Simulation summary

We ran r²SCAN on Ti2CN (P4/mmm) and found that its unscreened free-electron (Drude) plasma energy is 5.95 eV, its minimum Drude plasma frequency over polarization directions is 5.82 eV, its ħω of the lowest plasmon is 12.26 eV, its absorptance averaged over the solar spectrum in the opaque limit is 47 %, its luminous transmittance of a 10 nm thick film is 49 % and its hyperbolic bandwidth is 0.00 eV. When Zr3Ag4Zn2 (Cccm) is calculated with r²SCAN, the average atomic basin volume of zirconium from Bader analysis is 15.9 Å³, the average atomic basin volume of silver from Bader analysis is 20.2 Å³ and the average atomic basin volume of zinc from Bader analysis is 16.4 Å³. When NiCe2CsS5 (Immm) is calculated with r²SCAN, the net spin moment is 0.00 μB per atom. We ran r²SCAN on In2Au7MnSb2 (I4/mmm) and found that its per-atom electron population of the occupied In(5p) states is 1.9, its occupied In 5p band center relative to the Fermi level is -3.23 eV, its per-atom electron population of the occupied Sb(5s) states is 1.9, its occupied Sb 5s band center relative to the Fermi level is -9.24 eV, its per-atom electron population of the occupied Sb(5p) states is 3.3 and its occupied Sb 5p band center relative to the Fermi level is -3.36 eV. When AgZn5 (P-62m) is calculated with r²SCAN, the ΔH_f is -0.03 eV atom⁻¹. When IrPdTe4 (P2/m) is calculated with r2SCAN+rVV10, the interband ε_2 at 3 eV is 12 and the interband ε_2 at 5 eV is 5.5. When CuTlBr5 (C2/c) is calculated with r2SCAN+rVV10, the electron DOS effective mass is 0.95 mₑ, the effective conduction band density of states (300 K) is 2.3e+19 cm^-3, the spacing of the two lowest conduction bands in the spin channel of the CBM is 1.50 eV, the hole effective mass m_p* is 0.77 mₑ, the effective hole mass for density of states calculations is 2.4 mₑ and the effective density of states in the valence band at 300 K is 9.1e+19 cm^-3. When CoFeTi2Sb2 (R3m) is calculated with r²SCAN, the C11 is 217 GPa, the C12 is 84.7 GPa, the C13 is 83.2 GPa, the C33 is 223 GPa, the C44 is 78.9 GPa and the C14 is 2.1 GPa. We ran HSE06 on Sr3EuN2I2 (P3m1) and found that its calculated electronic band gap is 1.56 eV. When EuNa2P4O12 (P4/nbm) is calculated with r²SCAN, the mean atoms-in-molecules (AIM) charge on Na is 0.90 e, the mean atoms-in-molecules (AIM) charge on Eu is 1.70 e, the mean atoms-in-molecules (AIM) charge on P is 3.86 e and the mean atoms-in-molecules (AIM) charge on O is -1.58 e. When ZrTiAu4 (P4/mmm) is calculated with r²SCAN, the Zr spin moment magnitude (with SOC) is 0.20 μ_B, the Ti spin moment magnitude (with SOC) is 0.64 μ_B and the total spin magnetization with SOC is 0.40 μB per formula unit. When ZnRh2Mo (P4/mmm) is calculated with r²SCAN, the ω_p is 6.42 eV, the root-mean-square Fermi velocity is 6.27 ×10⁵ m/s, the ρ_0λ product is 7.77 ×10⁻¹⁶ Ω m², the minimum plasma frequency is 6.04 eV, the highest plasma frequency ω_p in any direction is 6.60 eV and the figure of merit ρλ along the optimal transport axis is 7.25 ×10⁻¹⁶ Ω m².